First-principles data

| Compound | Space group | Theory | Density of states within about 0.4 eV of the Fermi level [states/eV per atom] |
|---|---|---|---|
| Mg₂Sc₂Pt₃ | R3̄m, #166 | HSE06 | 0.416 |